Within HSE06 + one-dimensional multiphonon theory, a vacancy–silicon defect pair (V_N–Si_N) in beta-trisilicon tetranitride (on the N site with 3 Si neighbours at a mean 1.74 Å and the N site with 3 Si neighbours at a mean 1.74 Å, net spin 1 μB at charge -1 and 0 μB at charge -2) (remark: one charge is never the lowest (negative U); depends on where the coupling is taken; such values missed their lab check badly, and real capture can be far faster) is found to have a σn (direct multiphonon, 300 K, q = -1) of 8.1e-23 cm², a σn (direct multiphonon, 150 K, q = -1) of 5.3e-24 cm², a σn (direct multiphonon, 450 K, q = -1) of 5.2e-22 cm², a direct multiphonon electron capture coefficient at 300 K for the defect in charge state -1 of 1.1e-15 cm³/s and an activation energy of the electron capture cross-section near 300 K, charge state -1 of 0.11 eV.
H2 dissociation (H2* → 2 H*) on Ir(111) with 5.8 preadsorbed CO per nm² (1.03 nm² cell) was studied in r2SCAN+rVV10//rev-vdW-DF2 (remark: the same calculation in rev-vdW-DF2 missed its lab check on clean surfaces' barriers; the saddle is mainly another motion than the bond's breaking), where its activation barrier relative to the adsorbed reactant equals 0.06 eV, its reverse reaction barrier with respect to separately adsorbed products equals 1.02 eV and its apparent activation barrier, referenced to the gas-phase reactant equals -0.03 eV.
The reaction O-H* + RuCpEt(CO)2 → O-RuEt(CO)2* + CpH (RuCpEt(CO)2 = dicarbonyl(cyclopentadienyl)(ethyl)ruthenium) at a full inhibitor layer of acetic acid (bound by AcOH + OH* → C2H3O2* + H2O; 0.7 per nm²) on methylated amorphous SiO2 with 2.8 Si-CH3/nm² and 1.4 OH/nm² (model of SiOCH) (1.45 nm² cell, gas at 10 Pa) was studied in transition-state theory on r2SCAN+rVV10 (remark: not checked against measurements; one patch of a glass that a learned potential made; the slab may have a lower form; with estimated vibrations), where its base-10 logarithm of the per-site net rate in s⁻¹ at 150 °C, assuming no competing reactions equals -19.4, its base-10 logarithm of the per-site net rate in s⁻¹ at 250 °C, assuming no competing reactions equals -15.0 and its base-10 logarithm of the per-site net rate in s⁻¹ at 350 °C, assuming no competing reactions equals -12.1.
Within r2SCAN, a vacancy–tin defect pair (V_O–Sn_In) in indium gallium zinc oxide in P2/m, No. 10 (with its cations ordered, on the In site with 6 O neighbours at a mean 2.19 Å and the O site with 1 Ga + 3 In neighbours at a mean 2.15 Å, net spin 0 μB at charge +3 and 1 μB at charge +2, in a metastable form at charge +2) (remark: one charge is never the lowest (negative U); the pair isn't bound at some charges; this method missed its lab check) is found to have a (+3/+2) CTL above the VBM of 1.38 eV and a (+3/+2) CTL below the CBM of 0.41 eV.
Within LAK, a stack of monoclinic ZrO2(010) between TiN(001) electrodes with 5.5 more O per nm² (remark: one small model of the interface) is found to have an electrons gained by the electrode per interface area (QTAIM/Bader) of -6.34 per nm².
the aqueous cleavage of the Si-O bond of Si(OH)2-O in the ring Si(OH)2O(SiH2O)4 (a cluster model of SiO2) by water (3 further explicit waters, in pure water, associative path) was studied in r2SCAN-D4/SMD//B3LYP-D4 (remark: this method missed its lab check; in ωB97M-V/SMD it lies below a neighboring minimum, so is no barrier from that side), where its ΔG‡ of TS2 (2 H transfers) measured from the separated reactants at 25 °C equals 62.6 kJ/mol, its free energy of the third activated complex (H transfer) relative to the sum of the individual reactant free energies at 25 °C equals 63.0 kJ/mol and its G_rel of the 4th TS (Si–O bond-breaking step, 25 °C, separated reactants as reference) equals 67.1 kJ/mol.
Within r2SCAN+rVV10, MeOH adsorbed on bare monoclinic WO3(001) (coverage 0.92 per nm², intact) is found to have a Bader charge on the adsorbate (net, positive for electron loss) of 0.08 e and an adsorbate-induced shift of the vacuum level of -0.62 eV.
Within r2SCAN+rVV10//rev-vdW-DF2, MoOCl4 adsorbed on Mo(110) precovered with 3.6 C2H5 per nm² (1.12 nm² cell) (remark: the same calculation in rev-vdW-DF2 missed its lab check on clean surfaces; the layer rearranges into a higher form than its reference, and a lower one may exist; an adsorbed state may be short-lived; it may split as it lands) is found to have a binding energy to the surface (negative if bound) of -6.23 eV and an E_ads − E_ads(clean surface), positive if weaker of 0.57 eV.
Within transition-state theory on r2SCAN+rVV10, the reaction O-[C5H13O2Si]* + HfCp2Me2 → O-Hf(C5H5)2Me* + [C5H13O2Si]Me* (HfCp2Me2 = bis(cyclopentadienyl)dimethylhafnium) at a full inhibitor layer of trimethoxy(propyl)silane (bound by Si(nPr)(OMe)3 + H* → SiC5H13O2* + CH4O; 2.5 per nm²), less one molecule per cell, on amorphous HfO2 with 6.7 OH per 100 Å² of surface (1.19 nm² cell, gas at 10 Pa) (remark: not checked against measurements; an unconfirmed saddle; one patch of a glass that a learned potential made; the product can fall back, so it assumes a further step that takes 1 s; with estimated vibrations) is found to have a base-10 logarithm of the per-site net rate in s⁻¹ at 150 °C, assuming no competing reactions of -17.5, a base-10 logarithm of the per-site net rate in s⁻¹ at 250 °C, assuming no competing reactions of -14.7 and a base-10 logarithm of the per-site net rate in s⁻¹ at 350 °C, assuming no competing reactions of -13.9.
the Σ27 (552)[1-10] symmetric tilt grain boundary in fcc Cu was studied in r2SCAN (remark: this method missed its lab check), where its interfacial energy of the grain boundary equals 0.92 J m⁻² and its area-normalized excess volume equals 0.22 Å.
Within LAK on r2SCAN geometries, an In atom (bonded to 6 O at 2.09 to 2.30 Å) in amorphous In-Ga oxide (In:Ga = 3:1) (defect-free, quenched sample 2) (remark: such values missed their lab check, which had only other elements; a learned potential made the glass) is found to have a quadrupole coupling constant C_Q of ¹¹⁵In of 242 MHz.
Within HSE06 ΔSCF on r2SCAN+rVV10 geometries, a Cl atom (bonded to Ta, and to Al of the surface; Cl-Ta 2.72 Å, Cl-surface Al 2.31 Å) of intact adsorbed TaCl5 on amorphous Al2O3 with 7.2 F per nm² (coverage 0.90 per nm²) (remark: not checked against measurements; one small patch, and a learned potential made the glass; the surface is metastable, as it has a lower form; a bond of the surface opens) is found to have a Cl 2p3/2 BE relative to that of Cl bound to Ta in TaCl5 vapor (2.32 Å from the adjacent heavy atom) of -0.22 eV.
An O atom (neighbours Ga at 1.85 Å (which has 4 O), Zn at 2.03 Å (4 O), In at 2.13 Å (5 O); 3.26 Å from the defect) at an O vacancy (charge +2; the missing O was bonded to 3 In; nearest metals In at 2.3 Å, In at 2.5 Å, In at 3.0 Å, In at 3.2 Å and In at 3.3 Å) in amorphous In-Ga-Zn oxide (In:Ga:Zn = 5:1:6) was studied in r2SCAN with a full core hole (remark: such values missed their lab check; a learned potential made the glass; includes a lasting rearrangement of the glass), where its ΔE_onset (O K-edge XAS, relative to the same atom without the defect) equals -0.57 eV and its O K-edge absorption centroid shift relative to the same atom without the defect equals 0.20 eV.
the gas-phase dissociative ionization e⁻ + CuCl(CO) → Cu(CO) + Cl⁺ + 2 e⁻ was studied in PBE0-D3(BJ)//ωB97X-D3(BJ) (remark: not checked against measurements), where its thermochemical threshold at 0 K equals 17.88 eV.
W-site S in free-standing 2H-WS2 single layer was studied in HSE06 (remark: an unsure charge correction; such values missed their lab check), where its (−1/−2) CTL above the VBM equals 2.81 eV, its (−1/−2) CTL below the CBM equals -0.45 eV and its defect level ε(-1/-2) with respect to the vacuum level equals -3.30 eV.
Within r2SCAN, wurtzite GaN with 33.3% Y on the cation sublattice ((0001) film at -2% biaxial strain, one quasi-random Ga32Y16N48 cell) (remark: not checked against measurements) is found to have a static dielectric tensor component ε11 = ε22 at constant strain (3 ∥ c) of 11.47 and an ε∥(0) for E ∥ c at fixed strain of 13.74.